- Hf1 Mn1 Ru2 Sc2 (space group I4/mmm): r2SCAN (remark: doubtful: it includes the strain energy of another functional's geometry) enthalpy of formation -0.49 eV per atom
- Rh5 Ti1 Zn2 (space group I4/mmm): PBEsol enthalpy of formation -0.49 eV per atom
- Ba1 Cu3 O4 (space group Pm-3n): PBEsol enthalpy of formation -0.98 eV per atom
- Sb1 Sn1 Te3 (space group P21/m), two-dimensional crystal, layer number N = 1: MACE-MPA-0 (machine-learned potential) (remark: doubtful: it includes the strain energy of another functional's geometry) enthalpy of formation -0.18 eV per atom